1. Al in Fm-3m, N-S pair, with N interstitial and S substituting off-center for Al,, supercell of 108 sites, d(N–S) = 3.40 Å, no host neighbors in common, CN(N–Al) = 4, CN(S–Al) = 3: RPBE on rescaled r²SCAN geometries (remark: not checked against measurements; takes r2SCAN's k-mesh correction, which is too large for this functional; may include binding to the vacancy beside S) E_bind (> 0 attractive, < 0 repulsive) -0.437 eV
2. Cu in Fm-3m, substitutional Ru-S pair (both on Cu sites), 108-atom host supercell: PBEsol on rescaled r²SCAN geometries (remark: the same calculation in r2SCAN missed its lab check on indium's pairs in Cu and Ag) binding energy of the lowest-energy configuration found (positive = attractive) 0.217 eV
3. single Ti adatom on a free-standing pristine 1H-WS₂ monolayer: RPBE on r²SCAN+rVV10 geometries (remark: the same calculation in r2SCAN+rVV10 missed its lab check; a lower state that displaces an atom of the sheet isn't counted) −ΔE_ads at the most stable site, relative to the free atom 1.54 eV
4. single W atom on free-standing graphene with a six-atom vacancy (one ring removed) whose 6 edge atoms are each terminated by one H: r²SCAN+rVV10 (remark: this method missed its lab check; a lower state that displaces an atom of the sheet isn't counted) −ΔE_ads at the most stable site, relative to the free atom 1.37 eV, E_f at the lowest-energy site (μ_W = bulk W) 6.99 eV, energy at the most stable site relative to an adatom on the pristine sheet -0.78 eV
5. one Cr adatom on unsupported monolayer 1H-MoS₂ with both S sites of one vertical column occupied by O: rev-vdW-DF2 on r²SCAN+rVV10 geometries (remark: the same calculation in r2SCAN+rVV10 missed its lab check) −ΔE_ads at the most stable site, relative to the free atom 1.62 eV, energy at the most stable site relative to an adatom on the pristine sheet -0.24 eV
6. one Pd atom on free-standing pristine monolayer 1H-WSe₂, at 6% biaxial tension: HSE06+rVV10 on r²SCAN+rVV10 geometries (remark: the same calculation in r2SCAN+rVV10 missed its lab check) −ΔE_ads at the most stable site, relative to the free atom 2.27 eV, E_TS − E_free atom for penetration through the sheet -0.78 eV
7. single Bi adatom on a free-standing pristine 1H-TaS₂ monolayer: r²SCAN+rVV10 on rev-vdW-DF2 geometries (remark: this method missed its lab check; noisy, as this method makes the sheet falsely magnetic) −ΔE_ads at the most stable site, relative to the free atom 1.63 eV, E_TS − E_free atom for penetration through the sheet 4.31 eV
8. one Zn atom on a free-standing trigonal-prismatic (1H) WSe₂ monolayer lacking one Se atom in the upper face and the Se atom directly beneath it: RPBE on r²SCAN+rVV10 geometries (remark: the same calculation in r2SCAN+rVV10 missed its lab check) −ΔE_ads at the most stable site, relative to the free atom -0.63 eV, E_TS − E_free atom for penetration through the sheet 2.74 eV, energy at the most stable site relative to an adatom on the pristine sheet 0.50 eV, energy change from an adatom on the pristine sheet to the transition state for crossing the sheet 2.62 eV
9. one B atom on free-standing monolayer h-BN with a single N vacancy, the relaxed defect's two sides differ, and one is called the upper: HSE06-D3(BJ) on r²SCAN+rVV10 geometries (remark: barely checked against measurements) energy required to remove the atom from its most stable site to the free-atom state 7.24 eV, energy relative to an adatom on the pristine sheet (at its deepest site) -6.65 eV
10. Rh in Fm-3m, interstitial O-O pair, 108-site supercell, pair separation 2.65 Å, 1 common host neighbor, each O coordinated by 4 Rh: r²SCAN (remark: not checked against measurements; the interaction reaches far, so further shells and periodic images may matter) E_bind (> 0 attractive, < 0 repulsive) 0.043 eV
11. one Ag atom on free-standing graphene with a divacancy: rev-vdW-DF2 on r²SCAN+rVV10 geometries (remark: the same calculation in r2SCAN+rVV10 missed its lab check) −ΔE_ads at the most stable site, relative to the free atom 2.34 eV, E_TS − E_free atom for penetration through the sheet -0.60 eV, energy at the most stable site relative to an adatom on the pristine sheet -2.18 eV, energy change from an adatom on the pristine sheet to the transition state for crossing the sheet -0.43 eV
12. one Pd atom on a free-standing octahedral (1T) SnS₂ monolayer missing one S atom from its upper face: HSE06+rVV10 on r²SCAN+rVV10 geometries (remark: the same calculation in r2SCAN+rVV10 missed its lab check) −ΔE_ads at the most stable site, relative to the free atom 4.18 eV, E_TS − E_free atom for penetration through the sheet -2.75 eV, energy at the most stable site relative to an adatom on the pristine sheet -1.14 eV, energy change from an adatom on the pristine sheet to the transition state for crossing the sheet 0.30 eV
13. Bi single atom on defective free-standing graphene with one C vacancy: r²SCAN+rVV10 (remark: this method missed its lab check) −ΔE_ads at the most stable site, relative to the free atom 3.99 eV, E_TS − E_free atom for penetration through the sheet 3.35 eV, E_f at the lowest-energy site (μ_Bi = bulk Bi) -1.44 eV, energy relative to bulk Bi at the transition state for passing through 5.90 eV, energy at the most stable site relative to an adatom on the pristine sheet -3.81 eV, energy change from an adatom on the pristine sheet to the transition state for crossing the sheet 3.53 eV
14. one In atom on a free-standing pristine TiS₂ monolayer with the octahedral 1T structure: rev-vdW-DF2 on r²SCAN+rVV10 geometries (remark: the same calculation in r2SCAN+rVV10 missed its lab check) −ΔE_ads at the most stable site, relative to the free atom 2.90 eV, E_TS − E_free atom for penetration through the sheet 1.59 eV
15. single Mg atom on free-standing graphene with a six-atom vacancy (one ring removed) whose 6 edge atoms are substituted by N: r²SCAN+rVV10 (remark: this method missed its lab check) −ΔE_ads at the most stable site, relative to the free atom 4.35 eV, E_f at the lowest-energy site (μ_Mg = bulk Mg) -2.54 eV, energy at the most stable site relative to an adatom on the pristine sheet -4.21 eV
16. one titanium atom on an unsupported 1H-MoS₂ monolayer with two neighbouring columns of sulfur removed: r²SCAN+rVV10 (remark: this method missed its lab check) −ΔE_ads at the most stable site, relative to the free atom 5.43 eV, E_TS − E_free atom for penetration through the sheet -3.55 eV, E_f at the lowest-energy site (μ_Ti = bulk Ti) -0.55 eV, energy relative to bulk Ti at the transition state for passing through 1.32 eV, energy at the most stable site relative to an adatom on the pristine sheet -2.99 eV, energy change from an adatom on the pristine sheet to the transition state for crossing the sheet -1.11 eV
17. single Co adatom on a free-standing pristine 1H-MoSe₂ monolayer: HSE06+rVV10 on r²SCAN+rVV10 geometries (remark: the same calculation in r2SCAN+rVV10 missed its lab check) −ΔE_ads at the most stable site, relative to the free atom 1.12 eV, E_TS − E_free atom for penetration through the sheet -0.50 eV
18. one Nb atom on a free-standing trigonal-prismatic (1H) WS₂ monolayer lacking one S atom in the upper face and the S atom directly beneath it: rev-vdW-DF2 on r²SCAN+rVV10 geometries (remark: the same calculation in r2SCAN+rVV10 missed its lab check) −ΔE_ads at the most stable site, relative to the free atom 5.30 eV, E_TS − E_free atom for penetration through the sheet -1.15 eV, energy at the most stable site relative to an adatom on the pristine sheet -2.88 eV, energy change from an adatom on the pristine sheet to the transition state for crossing the sheet 1.27 eV
19. one Co atom on free-standing monolayer 1H-WS2 with two S vacancies, one in each face and as close as they can be: rev-vdW-DF2 on r²SCAN+rVV10 geometries (remark: the same calculation in r2SCAN+rVV10 missed its lab check) −ΔE_ads at the most stable site, relative to the free atom 3.59 eV, E_TS − E_free atom for penetration through the sheet -1.29 eV, energy at the most stable site relative to an adatom on the pristine sheet -1.09 eV, energy change from an adatom on the pristine sheet to the transition state for crossing the sheet 1.21 eV
20. one Ta atom on a free-standing trigonal-prismatic (1H) TaS₂ monolayer lacking one S atom in the upper face and the S atom directly beneath it: rev-vdW-DF2 (remark: the same calculation in r2SCAN+rVV10 missed its lab check) −ΔE_ads at the most stable site, relative to the free atom 7.48 eV, E_TS − E_free atom for penetration through the sheet -5.40 eV, E_f at the lowest-energy site (μ_Ta = bulk Ta) 0.77 eV, energy relative to bulk Ta at the transition state for passing through 2.86 eV, energy at the most stable site relative to an adatom on the pristine sheet -0.14 eV, energy change from an adatom on the pristine sheet to the transition state for crossing the sheet 1.94 eV
21. one Mg atom on free-standing monolayer 1T-SnS2 with two S vacancies, one in each face and as close as they can be: RPBE on r²SCAN+rVV10 geometries (remark: the same calculation in r2SCAN+rVV10 missed its lab check) −ΔE_ads at the most stable site, relative to the free atom 3.35 eV, energy at the most stable site relative to an adatom on the pristine sheet -1.61 eV
22. one gold atom on an unsupported 1H-WSe₂ monolayer with two neighbouring columns of selenium removed: RPBE on r²SCAN+rVV10 geometries (remark: the same calculation in r2SCAN+rVV10 missed its lab check) −ΔE_ads at the most stable site, relative to the free atom 2.02 eV, E_TS − E_free atom for penetration through the sheet -0.41 eV, energy at the most stable site relative to an adatom on the pristine sheet -1.77 eV, energy change from an adatom on the pristine sheet to the transition state for crossing the sheet -0.16 eV
23. one Y atom on free-standing monolayer 1H-WS2 with two neighbouring empty S columns: rev-vdW-DF2 on r²SCAN+rVV10 geometries (remark: the same calculation in r2SCAN+rVV10 missed its lab check; a lower state that displaces an atom of the sheet isn't counted) −ΔE_ads at the most stable site, relative to the free atom 5.26 eV, energy at the most stable site relative to an adatom on the pristine sheet -3.34 eV
24. one Pd atom on free-standing pristine graphene, at 6% biaxial tension: RPBE on r²SCAN+rVV10 geometries (remark: the same calculation in r2SCAN+rVV10 missed its lab check) −ΔE_ads at the most stable site, relative to the free atom 1.03 eV, E_TS − E_free atom for penetration through the sheet 5.18 eV
25. one Ru atom on free-standing graphene with a single C vacancy, at 4% biaxial tension: r²SCAN+rVV10 (remark: this method missed its lab check) −ΔE_ads at the most stable site, relative to the free atom 9.27 eV, E_TS − E_free atom for penetration through the sheet -7.16 eV, E_f at the lowest-energy site (μ_Ru = bulk Ru) -2.59 eV, energy relative to bulk Ru at the transition state for passing through -0.49 eV, energy at the most stable site relative to an adatom on the pristine sheet -7.31 eV, energy change from an adatom on the pristine sheet to the transition state for crossing the sheet -5.20 eV
26. one S atom on free-standing pristine hexagonal bilayer SiO2: rev-vdW-DF2 on r²SCAN+rVV10 geometries (remark: barely checked against measurements) energy required to remove the atom from its most stable site to the free-atom state 0.29 eV
27. single Na adatom on a free-standing pristine 1H-TaS₂ monolayer: rev-vdW-DF2 (remark: the same calculation in r2SCAN+rVV10 missed its lab check) −ΔE_ads at the most stable site, relative to the free atom 3.02 eV, E_TS − E_free atom for penetration through the sheet 2.83 eV, E_f at the lowest-energy site (μ_Na = bulk Na) -2.00 eV, energy relative to bulk Na at the transition state for passing through 3.85 eV
28. single Na atom on defective monolayer h-BN (free-standing, 4-atom vacancy: one B and its three first neighbours): HSE06+rVV10 on r²SCAN+rVV10 geometries (remark: the same calculation in r2SCAN+rVV10 missed its lab check) −ΔE_ads at the most stable site, relative to the free atom 0.56 eV, E_TS − E_free atom for penetration through the sheet -0.08 eV, energy at the most stable site relative to an adatom on the pristine sheet -0.42 eV, energy change from an adatom on the pristine sheet to the transition state for crossing the sheet 0.05 eV
29. one Sb atom on free-standing pristine monolayer 1T-HfS2: r²SCAN+rVV10 (remark: this method missed its lab check; may not be converged) −ΔE_ads at the most stable site, relative to the free atom 0.47 eV, E_TS − E_free atom for penetration through the sheet 3.32 eV, E_f at the lowest-energy site (μ_Sb = bulk Sb) 2.32 eV, energy relative to bulk Sb at the transition state for passing through 6.11 eV
30. one V atom on free-standing monolayer 1H-MoS2 with a vacancy of one Mo and three of its S neighbours (cut from the upper face): HSE06+rVV10 on r²SCAN+rVV10 geometries (remark: the same calculation in r2SCAN+rVV10 missed its lab check) −ΔE_ads at the most stable site, relative to the free atom 5.78 eV, energy at the most stable site relative to an adatom on the pristine sheet -3.77 eV
31. one Cu atom on free-standing monolayer 1H-WSe2 with one Se vacancy in the upper face: RPBE on r²SCAN+rVV10 geometries (remark: the same calculation in r2SCAN+rVV10 missed its lab check) −ΔE_ads at the most stable site, relative to the free atom 2.17 eV, energy at the most stable site relative to an adatom on the pristine sheet -1.72 eV
32. one K atom on a free-standing octahedral (1T) PtSe₂ monolayer missing one Se atom from its upper face: RPBE on r²SCAN+rVV10 geometries (remark: the same calculation in r2SCAN+rVV10 missed its lab check) −ΔE_ads at the most stable site, relative to the free atom 2.23 eV, energy at the most stable site relative to an adatom on the pristine sheet -0.79 eV